Simulation summary

formula, symmetry, case, functional, remark, surface formation energy [J m-2]
NbPdSi (112) surface, "Pnma, orthorhombic", -, DFT (r2SCAN), -, 2.07
CaRu2O6, P-31m, (0001) surface, DFT (r2SCAN), may be polar, 1.16
SSnTe (100) surface, "P21/c, monoclinic", -, r²SCAN+rVV10, -, 0.14
AlZn (0001) surface, "R-3m, rhombohedral", -, r²SCAN+D4, -, 0.88
ordered CuGaTe0.5Se1.5 (101) surface, "C2, monoclinic", -, DFT (r2SCAN), -, 0.43
CuSi4Zr2 (171) surface, "Cmcm, orthorhombic", -, DFT (r2SCAN), -, 1.77
BiSmSn (131) surface, "Cmcm, orthorhombic", -, r²SCAN+rVV10, -, 0.92
In4As3Se, I-42m, (112) surface, r²SCAN+rVV10, -, 0.45
IrNiP (210) surface, "F-43m, cubic", no spin, DFT (r2SCAN), -, 1.64
CdGeP2 chalcopyrite (110) surface, -, -, DFT (r2SCAN), -, 0.72
Au3Nb (112) surface, "I4/mmm, tetragonal", -, r²SCAN+rVV10, -, 1.58
Cu3Au-type Mn3Sb (110) surface, -, -, DFT (r2SCAN), -, 1.08
In2SnTe, I-42d, (110) surface, DFT (r2SCAN), -, 0.38
OSb3Zr5 (0001) surface, "P63/mcm, hexagonal", -, DFT-PBEsol, -, 1.17
NPtTi3 (11-20) surface, "R-3c, rhombohedral", -, DFT (r2SCAN), -, 2.34
BaCdBi2, I4/mmm, (107) surface, r²SCAN+rVV10, -, 0.66